crystal & space group & system & method & remark & result \\
\hline
Pt2Al3 & P-3m1 & O at an interstitial site (O_i), with one platinum atom dislodged from its original site & RPBE & not checked against measurements; a lower pair with a displaced host atom isn't counted & formation energy relative to that of O's most stable site (extreme Pt-rich limit, where a native defect costs no energy) 0.00 eV; formation energy relative to that of O's most stable site (extreme Al-rich limit, where a native defect costs no energy) 1.81 eV; formation energy relative to that of O's most stable site (chemical potentials midway between their two extremes) 0.64 eV \\
Al5W & P6322 & O at an interstitial site complexed with a vacant Al site (O_i–Va_Al), vacancy on the 2d Al site, in a hole beside the vacant site & RPBE & not checked against measurements; probably only metastable against splitting into two defects & formation energy relative to that of O's most stable site (extreme Al-rich limit, where a native defect costs no energy) 2.81 eV; formation energy relative to that of O's most stable site (extreme W-rich limit, where a native defect costs no energy) 2.33 eV; formation energy relative to that of O's most stable site (chemical potentials midway between their two extremes) 2.57 eV \\
Al5Mo & R-3c & O at an interstitial site complexed with a vacant Mo site (O_i–Va_Mo) & RPBE & not checked against measurements & formation energy relative to that of O's most stable site (extreme Al-rich limit, where a native defect costs no energy) 0.05 eV; formation energy relative to that of O's most stable site (extreme Mo-rich limit, where a native defect costs no energy) 2.52 eV; formation energy relative to that of O's most stable site (chemical potentials midway between their two extremes) 1.28 eV \\